When the gas-phase dissociation Mo(CO)5(CNMe) → Mo(CO)5 + CNMe (CNMe: methyl isocyanide) is calculated with r2SCAN-D4//ωB97X-D3(BJ) (remark: not checked against measurements), the bond dissociation energy at 0 K is 1.92 eV. We ran PBE0-D3(BJ)//ωB97X-D3(BJ) on the gas-phase dissociation HfClBr3 → HfBr3 + Cl (remark: not checked against measurements) and found that its bond dissociation energy at 0 K is 5.18 eV. We ran B2GP-PLYP-D3(BJ)//ωB97X-D3(BJ) on the gas-phase dissociation SiHFI2 → SiFI2 + H (remark: not checked against measurements) and found that its bond dissociation energy at 0 K is 3.62 eV. We ran r2SCAN-D4//ωB97X-D3(BJ) on the dissociation of HfCl2Br2 into HfCl2Br and Br in the gas phase (remark: not checked against measurements) and found that its bond dissociation energy at 0 K is 4.57 eV. We ran CCSD(T)//ωB97X-D3(BJ) on the gas-phase dissociation 4-FC6H4NH2 → C6H6N (SMILES Nc1cc[c]cc1) + F (parent molecule: 4-fluoroaniline) (remark: not checked against measurements) and found that its bond dissociation energy at 0 K is 5.39 eV. When the dissociation of CHI2 into CHI and I in the gas phase is calculated with r2SCAN-D4//ωB97X-D3(BJ) (remark: not checked against measurements; a ground state's spin is unsure), the bond dissociation energy at 0 K is 2.75 eV. We ran ωB97M-V//ωB97X-D3(BJ) on the gas-phase dissociation PbOCl → PbO + Cl (remark: not checked against measurements; unsure, as CCSD(T) disagrees) and found that its bond dissociation energy at 0 K is 2.06 eV. When the gas-phase dissociation ZnEt(SMe) → ZnEt + SMe is calculated with ωB97M-V//ωB97X-D3(BJ) (remark: not checked against measurements), the bond dissociation energy at 0 K is 3.33 eV. When the gas-phase dissociation nBuSH → CH3CH2CH2CHSH + H (parent molecule: 1-butanethiol) is calculated with CCSD(T)//ωB97X-D3(BJ) (remark: not checked against measurements), the bond dissociation energy at 0 K is 3.98 eV. When the gas-phase dissociation Al(OEt) → Al + OEt is calculated with r2SCAN-D4//ωB97X-D3(BJ) (remark: not checked against measurements; a structure keeps a stray imaginary mode), the bond dissociation energy at 0 K is 4.77 eV. When the gas-phase dissociation AcOMe → OAc + CH3 (parent molecule: methyl acetate) is calculated with PBE0-D3(BJ)//ωB97X-D3(BJ) (remark: not checked against measurements), the bond dissociation energy at 0 K is 3.53 eV. We ran CCSD(T)//ωB97X-D3(BJ) on the gas-phase dissociation Sb(iPr)Cl2 → Sb(iPr)Cl + Cl (remark: not checked against measurements) and found that its bond dissociation energy at 0 K is 3.46 eV. We ran CCSD(T)//ωB97X-D3(BJ) on TeF → Te + F (gas phase) (remark: not checked against measurements) and found that its bond dissociation energy at 0 K is 3.48 eV. We ran ωB97M-V//ωB97X-D3(BJ) on the dissociation of ReI2 into ReI and I in the gas phase (remark: not checked against measurements; a ground state's spin is unsure) and found that its bond dissociation energy at 0 K is 3.36 eV. When bond scission in a free SiF3(SH) molecule to form SiF3 and SH is calculated with ωB97M-V//ωB97X-D3(BJ) (remark: not checked against measurements), the bond dissociation energy at 0 K is 4.20 eV. When the dissociation of AlCl2(NH2) into AlCl(NH2) and Cl in the gas phase is calculated with CCSD(T)//ωB97X-D3(BJ) (remark: not checked against measurements), the bond dissociation energy at 0 K is 5.10 eV.